unsupported 12-cation-layer (100) slab cleaved from ferroelectric o-Hf0.5Zr0.5O2 (Pca21), polarization along the c axis, alternating Hf/Zr layers, bare surfaces
functional: r2SCAN+rVV10
remark: not checked against measurements
layer-averaged bond length for cation layer 7 (layer 1 at the positive polar face): 2.139 angstrom
layer-averaged bond length for cation layer 8 (layer 1 at the positive polar face): 2.138 angstrom
layer-averaged bond length for cation layer 9 (layer 1 at the positive polar face): 2.137 angstrom
layer-averaged bond length for cation layer 10 (layer 1 at the positive polar face): 2.133 angstrom
layer-averaged bond length for cation layer 11 (layer 1 at the positive polar face): 2.118 angstrom
layer-averaged bond length for cation layer 12 (layer 1 at the positive polar face): 2.051 angstrom